{"formula": "monoclinic hafnia", "case": "hafnium-site lithium, overall spin moment 1 μB when the defect charge is -2, 0 μB when it is -3", "xc": "HISS", "remark": "one charge is never the lowest (negative U); the host also self-traps holes; such barriers missed their lab check, and real ones can be far lower", "Marcus barrier for hole capture in charge state -3 [eV]": 0.03}
{"formula": "β-gallium(III) oxide", "sg": "C2/m", "case": "oxygen-site arsenic, on O bonded to 4 Ga at 2.01 Å on average, magnetization 0 μB per cell at charge +5 and 1 μB per cell at charge +4", "xc": "HISS", "remark": "it has rearranged away from the named sites; the same atoms are lower as another defect; one charge is never the lowest (negative U); an unsure charge correction; the host also self-traps holes; from an extrapolated curve; such barriers missed their lab check, and real ones can be far lower", "Marcus barrier for hole capture in charge state +4 [eV]": 0.12}
{"formula": "alpha-quartz silicon dioxide", "case": "oxygen-site phosphorus, total magnetic moment 1 μB for q = +2 and 2 μB for q = +1, metastable configuration at q = +2", "xc": "HSE06", "remark": "it has rearranged away from the named sites; the spin is unsure; a lower electronic state was found; one vibration describes it poorly; such barriers missed their lab check, and real ones can be far lower", "activation barrier for capture of an electron at charge +2, Marcus model [eV]": 1.29, "classical h⁺ capture barrier (CCD curve crossing, q_initial = +1) [eV]": 0.15, "Marcus barrier for hole capture in charge state +1 [eV]": 0.09}
{"formula": "wurtzite GaN", "sg": "P63mc", "case": "Sc on Ga's site next to a vacancy of N, net spin 0 μB at charge +3 and 1 μB at charge +2, in a metastable form at charge +2", "xc": "HSE06", "remark": "the pair isn't bound at some charges; one vibration describes it poorly; such barriers missed their lab check, and real ones can be far lower", "activation barrier for capture of an electron at charge +3, Marcus model [eV]": 0.75, "classical h⁺ capture barrier (CCD curve crossing, q_initial = +2) [eV]": 0.16, "Marcus barrier for hole capture in charge state +2 [eV]": 0.08}